{"formula": "non-crystalline In-Ga oxide of metal composition In:Ga = 3:1", "case": "O atom (bonded to 1 In and 2 Ga; 2.91 Å from the defect) at an O vacancy holding one H (charge -1; as H on metal; the missing O was bonded to 2 In and 2 Ga; nearest metals Ga at 1.8 Å, In at 2.3 Å, In at 2.6 Å, Ga at 3.4 Å and Ga at 3.5 Å)", "xc": "r2SCAN meta-GGA", "remark": "not checked against measurements; a learned potential made the glass; the structure isn't a minimum in HSE06; it may ionize in a larger cell; metals trap two of the electrons, and in HSE06 such forms are almost never as stable as charge +1; includes a lasting rearrangement of the glass; without the cell's charged background, about 0.2 eV higher per unit of positive charge; with the core hole its sign may differ", "initial-state O 1s core-level binding energy shift relative to the O average in the defect-free film [eV]": 0.02, "O 1s binding energy shift in the initial-state approximation, relative to the same atom without the defect [eV]": -0.08}
{"formula": "MFM capacitor of tetragonal (P4mm) PbZr0.5Ti0.5O3 (001) with its TiN(001) top and bottom electrodes shorted", "case": "17 cation planes thick, ending in PbO, ordered alloy, rock-salt TiN strained to fit the film, abrupt single-domain model", "xc": "LDA on r2SCAN+rVV10 geometries", "remark": "the same calculation in r2SCAN+rVV10 missed its lab check; the electrode is strained by up to 5.5%; sensitive to spin; a band edge is near the Fermi level in r2SCAN+rVV10, so carriers may spill into the film; electrons in the film probably pin an interface's barrier; includes any change in the interface's bonding", "electron barrier with polarization pointing away from the electrode minus that with it pointing toward the electrode [eV]": -0.39}
{"formula": "aqueous cleavage of the Si-H bond of SiF3-H by OH⁻ with N(CH3)4⁺", "case": "1 M pre-complexed etchant, +3 explicit H2O, associative route", "xc": "PBE0-D3(BJ)/SMD//B3LYP-D4", "remark": "this method missed its lab check", "ΔG(INT1, adduct) at 25 °C relative to separated reactants [kJ/mol]": -76.2, "ΔG of the second intermediate vs. separated reactants (adduct, 25 °C) [kJ/mol]": -40.5, "Gibbs energy of the third transition state relative to the separated reactants (Si-H breaks and 3 H transfers, 25 °C) [kJ/mol]": 17.7, "G(product complex) − G(separated reactants) at 25 °C [kJ/mol]": -149.6}
{"formula": "bare α-quartz SiO2(0001) reconstructed into surface Si–O–Si bridges", "case": "etch step (*O)SiF3 + Cl2(g) → *OCl + SiClF3(g) (Cl2 breaking the last Si-O back bond; once the site has reacted with 3 HF), computational cell spanning 1.44 nm² in the surface plane", "xc": "RPBE//r2SCAN+rVV10", "remark": "r2SCAN+rVV10 missed its lab check on barriers; a lower path may exist", "E(TS) − E(adsorbed reactants) [eV]": 2.63, "barrier height relative to the separated reactants [eV]": 2.71, "backward activation energy Ea,b (adsorbed products as reference) [eV]": 1.54, "overall Ea (max. rise from any state to a later one, incl. desorption) [eV]": 2.71}